First-principles data

## Be2ZnAs2 (P-4m2), temperature: 300
Boltzmann equation in PET-MAD, on a structure that the potential relaxed and DFT didn't results
mean lattice thermal conductivity κL at 300 K (BTE, machine learning potential): 6.16 W/m·K
MLIP-BTE lattice thermal conductivity κL in the best-conducting direction at 300 K: 6.91 W/m·K
lowest principal lattice thermal conductivity (LTC) at 300 K from a phonon BTE calculation with a machine learning potential (MLP): 4.67 W/m·K
MLIP-based Boltzmann-transport lattice thermal conductivity anisotropy (highest/lowest direction) at 300 K: 1.48
average isotopically pure lattice thermal conductivity at 300 K (BTE, machine-learning potential): 6.22 W/m·K
mean relative phonon linewidth at 300 K (BTE, machine-learning potential): 2.82 %

## CuIn2PS2 (I-4m2), temperature: 300
Boltzmann equation in PET-MAD, on a structure that the potential relaxed and DFT didn't results
mean lattice thermal conductivity κL at 300 K (BTE, machine learning potential): 7.91 W/m·K
MLIP-BTE lattice thermal conductivity κL in the best-conducting direction at 300 K: 8.71 W/m·K
lowest principal lattice thermal conductivity (LTC) at 300 K from a phonon BTE calculation with a machine learning potential (MLP): 6.33 W/m·K
MLIP-based Boltzmann-transport lattice thermal conductivity anisotropy (highest/lowest direction) at 300 K: 1.38
average isotopically pure lattice thermal conductivity at 300 K (BTE, machine-learning potential): 7.94 W/m·K
mean relative phonon linewidth at 300 K (BTE, machine-learning potential): 1.95 %

## potassium bismuth scandium telluride K2BiSc5Te10 (C2/m, no. 12), temperature: 300
Boltzmann equation in PET-MAD, on a structure that the potential relaxed and DFT didn't results
mean lattice thermal conductivity κL at 300 K (BTE, machine learning potential): 1.01 W/m·K
MLIP-BTE lattice thermal conductivity κL in the best-conducting direction at 300 K: 1.66 W/m·K
lowest principal lattice thermal conductivity (LTC) at 300 K from a phonon BTE calculation with a machine learning potential (MLP): 0.45 W/m·K
MLIP-based Boltzmann-transport lattice thermal conductivity anisotropy (highest/lowest direction) at 300 K: 3.67
average isotopically pure lattice thermal conductivity at 300 K (BTE, machine-learning potential): 1.02 W/m·K
mean relative phonon linewidth at 300 K (BTE, machine-learning potential): 2.68 %

## barium gallium protactinium oxide Ba2GaPaO6 (Fm-3m, no. 225), temperature: 300
Boltzmann equation in PET-MAD, on a structure that the potential relaxed and DFT didn't results
mean lattice thermal conductivity κL at 300 K (BTE, machine learning potential): 5.36 W/m·K
MLIP-BTE lattice thermal conductivity κL in the best-conducting direction at 300 K: 5.36 W/m·K
lowest principal lattice thermal conductivity (LTC) at 300 K from a phonon BTE calculation with a machine learning potential (MLP): 5.36 W/m·K
MLIP-based Boltzmann-transport lattice thermal conductivity anisotropy (highest/lowest direction) at 300 K: 1.00
average isotopically pure lattice thermal conductivity at 300 K (BTE, machine-learning potential): 5.37 W/m·K
mean relative phonon linewidth at 300 K (BTE, machine-learning potential): 2.41 %

## Sn2GeO6 (P42/mnm), temperature: 300
Boltzmann equation in PET-MAD, on a structure that the potential relaxed and DFT didn't results
mean lattice thermal conductivity κL at 300 K (BTE, machine learning potential): 28.14 W/m·K
MLIP-BTE lattice thermal conductivity κL in the best-conducting direction at 300 K: 29.97 W/m·K
lowest principal lattice thermal conductivity (LTC) at 300 K from a phonon BTE calculation with a machine learning potential (MLP): 27.22 W/m·K
MLIP-based Boltzmann-transport lattice thermal conductivity anisotropy (highest/lowest direction) at 300 K: 1.10
average isotopically pure lattice thermal conductivity at 300 K (BTE, machine-learning potential): 29.54 W/m·K
mean relative phonon linewidth at 300 K (BTE, machine-learning potential): 0.92 %

## Be2GeP2S (I-4m2, no. 119), temperature: 300
Boltzmann equation in PET-MAD, on a structure that the potential relaxed and DFT didn't results
mean lattice thermal conductivity κL at 300 K (BTE, machine learning potential): 57.86 W/m·K
MLIP-BTE lattice thermal conductivity κL in the best-conducting direction at 300 K: 71.58 W/m·K
lowest principal lattice thermal conductivity (LTC) at 300 K from a phonon BTE calculation with a machine learning potential (MLP): 30.41 W/m·K
MLIP-based Boltzmann-transport lattice thermal conductivity anisotropy (highest/lowest direction) at 300 K: 2.35
average isotopically pure lattice thermal conductivity at 300 K (BTE, machine-learning potential): 65.38 W/m·K
mean relative phonon linewidth at 300 K (BTE, machine-learning potential): 0.34 %

## Cs3CuGeTe4 (P212121, no. 19), temperature: 300
Boltzmann equation in PET-MAD, on a structure that the potential relaxed and DFT didn't results
mean lattice thermal conductivity κL at 300 K (BTE, machine learning potential): 0.25 W/m·K
MLIP-BTE lattice thermal conductivity κL in the best-conducting direction at 300 K: 0.26 W/m·K
lowest principal lattice thermal conductivity (LTC) at 300 K from a phonon BTE calculation with a machine learning potential (MLP): 0.24 W/m·K
MLIP-based Boltzmann-transport lattice thermal conductivity anisotropy (highest/lowest direction) at 300 K: 1.11
average isotopically pure lattice thermal conductivity at 300 K (BTE, machine-learning potential): 0.25 W/m·K
mean relative phonon linewidth at 300 K (BTE, machine-learning potential): 5.57 %

## lanthanum gadolinium oxide LaGd3O6 (Ia-3, no. 206), temperature: 300
Boltzmann equation in PET-OMat, on a structure that the potential relaxed and DFT didn't results
mean lattice thermal conductivity κL at 300 K (BTE, machine learning potential): 6.62 W/m·K
MLIP-BTE lattice thermal conductivity κL in the best-conducting direction at 300 K: 6.62 W/m·K
lowest principal lattice thermal conductivity (LTC) at 300 K from a phonon BTE calculation with a machine learning potential (MLP): 6.62 W/m·K
MLIP-based Boltzmann-transport lattice thermal conductivity anisotropy (highest/lowest direction) at 300 K: 1.00
average isotopically pure lattice thermal conductivity at 300 K (BTE, machine-learning potential): 6.65 W/m·K
mean relative phonon linewidth at 300 K (BTE, machine-learning potential): 2.36 %